Simulation summary

With DFT (PBEsol), we obtain for Ta2TiCr3P3 (space group Amm2) a ΔHf of -0.88 eV/atom.
With PET-OMAD-S (machine-learned potential), we obtain for BaIrAs2 (space group Cmcm) a ΔHf of -0.72 eV/atom.
Calculations on Pd3Ni7 (space group C2/m) with HSE06 hybrid DFT (remark: doubtful: it includes the strain energy of another functional's geometry) yield a ΔHf of -0.17 eV/atom.
With DFT (PBEsol), we obtain for CaSc4Pd5 (space group P4/mmm) a ΔHf of -0.86 eV/atom.
With HSE06 hybrid DFT, we obtain for Co2RhPd12 (space group C2/m) (remark: doubtful: it includes the strain energy of another functional's geometry) a ΔHf of -0.16 eV/atom.
With MACE-MPA-0 (machine-learned potential), we obtain for Rh8Ni (space group I4/mmm) a ΔHf of 0.02 eV/atom.
With r2SCAN meta-GGA, we obtain for K3Cl2I (space group P-3m1) a ΔHf of -2.08 eV/atom.
With DFT-LDA, we obtain for MnCo6P4 (space group P-6m2) (remark: doubtful: it includes the strain energy of another functional's geometry) a ΔHf of -0.67 eV/atom.
With PET-OMat-S (machine-learned potential), we obtain for Ca4La (space group R-3m) a ΔHf of 0.03 eV/atom.
With HSE06 hybrid DFT, we obtain for Au6Mg5Cu3 (space group Amm2) (remark: doubtful: it includes the strain energy of another functional's geometry) a ΔHf of -0.31 eV/atom.
With PET-OMAD-S (machine-learned potential), we obtain for Cs8AgAu3Bi4 (space group C2/m) a ΔHf of -0.39 eV/atom.
With DFT (PBEsol), we obtain for Ca2PbBr6 (space group P-31m) a ΔHf of -1.79 eV/atom.
Calculations on AuSnSb (space group P2_13) with DFT-LDA (remark: doubtful: it includes the strain energy of another functional's geometry) yield a ΔHf of -0.15 eV/atom.
Calculations on HfZrSiGeO8 (space group I-4m2) with HSE06 hybrid DFT yield a ΔHf of -3.05 eV/atom.
Calculations on ZnGaNS (space group Pmc2_1) with r2SCAN meta-GGA yield a ΔHf of -0.62 eV/atom.
Calculations on Ge2Si2C (space group Imm2) with OFR2 (remark: doubtful: it includes the strain energy of another functional's geometry) yield a ΔHf of 0.36 eV/atom.
With DFT-LDA, we obtain for Zr2Nb2C3 (space group R-3m) (remark: doubtful: it includes the strain energy of another functional's geometry) a ΔHf of -0.70 eV/atom.
Calculations on Sc2NiAg (space group P4/mmm) with PET-OMat-S (machine-learned potential) yield a ΔHf of -0.40 eV/atom.
With HSE06 hybrid DFT, we obtain for RhAs (space group Pnma) (remark: doubtful: it includes the strain energy of another functional's geometry) a ΔHf of -0.71 eV/atom.
With AM05, we obtain for Nb3CN2 (space group Immm) (remark: doubtful: it includes the strain energy of another functional's geometry) a ΔHf of -1.09 eV/atom.
With r2SCAN meta-GGA, we obtain for Co2PdNi (space group P-6m2) a ΔHf of 0.09 eV/atom.
With SevenNet-0 (machine-learned potential), we obtain for LaPt3B (space group P4mm) a ΔHf of -0.89 eV/atom.
With PET-MAD-S 1.6 (machine-learned potential), we obtain for AgBiF4 (space group I4_1md) a ΔHf of -2.06 eV/atom.
Calculations on TiIrGa5 (space group P4/mmm) with r2SCAN meta-GGA yield a ΔHf of -0.41 eV/atom.
Calculations on Ti2NbIn (space group Fm-3m) with r²SCAN+rVV10 yield a ΔHf of -0.17 eV/atom.
With DFT (PBEsol), we obtain for MgCdSc3Ag (space group I4/mmm) a ΔHf of -0.23 eV/atom.
With HSE06 hybrid DFT, we obtain for Cs2PdSb2 (space group Cmcm) a ΔHf of -0.63 eV/atom.
Calculations on CaYCuTe3 (space group P2_1/m) with HSE06 hybrid DFT yield a ΔHf of -1.37 eV/atom.
Calculations on ZrRhPdAl (space group I-4m2) with AM05 (remark: doubtful: it includes the strain energy of another functional's geometry) yield a ΔHf of -0.86 eV/atom.
Calculations on Y2MnGa3 (space group P6_3/mmc) with r2SCAN meta-GGA yield a ΔHf of -0.60 eV/atom.
With DFT (PBEsol), we obtain for LuScMn3FeC4 (space group C2) a ΔHf of -0.41 eV/atom.
Calculations on Sc3In2Se6 (space group C2/m) with DFT (PBEsol) yield a ΔHf of -1.27 eV/atom.